According to r²SCAN with HSE06's shift, Sb57Se30Te13 glass (remark: a learned potential made the glass; this method failed a lab check: Tauc gap, between like materials) has a calculated optical band gap (Tauc) of 0.476 eV.
At the r²SCAN with HSE06's shift level, 89.5SiO2-6.1Na2O-4.4B2O3 glass (mol%) (remark: a learned potential made the glass) shows a calculated optical band gap (Tauc) of 7.453 eV and a refractive index at 633 nm of 1.476.
At the r²SCAN with HSE06's shift level, amorphous Ti92Nb8 oxide (remark: a learned potential made the glass) shows a calculated optical band gap (Tauc) of 3.937 eV and a refractive index at 633 nm of 2.436.
At the r²SCAN with HSE06's shift level, As39Ge19S42 glass (remark: a learned potential made the glass; this method failed a lab check: Tauc gap, between like materials) shows a calculated optical band gap (Tauc) of 1.447 eV.
At the r²SCAN with HSE06's shift level, As39Se48Te13 glass (remark: a learned potential made the glass; this method failed a lab check: Tauc gap, between like materials) shows a calculated optical band gap (Tauc) of 1.250 eV.
According to r²SCAN with HSE06's shift, amorphous Ge22Te63Se15 (remark: a learned potential made the glass; this method failed a lab check: Tauc gap, between like materials) has a calculated optical band gap (Tauc) of 0.763 eV.
At the r²SCAN with HSE06's shift level, 76.5ZrO2-23.5Nb2O5 glass (mol%) (remark: a learned potential made the glass) shows a calculated optical band gap (Tauc) of 4.409 eV and a refractive index at 633 nm of 2.195.
At the r²SCAN with HSE06's shift level, 83.7SiO2-16.3P2O5 glass (mol%) (remark: a learned potential made the glass) shows a calculated optical band gap (Tauc) of 7.748 eV and a refractive index at 633 nm of 1.490.
At the r²SCAN with HSE06's shift level, Si0.66B0.18Ca0.16O0.586N0.776 glass (remark: a learned potential made the glass) shows a calculated optical band gap (Tauc) of 4.885 eV and a refractive index at 633 nm of 1.818.
According to r²SCAN with HSE06's shift, amorphous Al39Y26Si18Ba17 oxynitride with 41% N (remark: a learned potential made the glass) has a calculated optical band gap (Tauc) of 3.747 eV and a refractive index at 633 nm of 1.970.
According to r²SCAN with HSE06's shift, amorphous Hf60Ti40 oxide (remark: a learned potential made the glass) has a calculated optical band gap (Tauc) of 4.300 eV and a refractive index at 633 nm of 2.201.
According to r²SCAN with HSE06's shift, As27Te29S27Se17 glass (remark: a learned potential made the glass; this method failed a lab check: Tauc gap, between like materials) has a calculated optical band gap (Tauc) of 1.095 eV.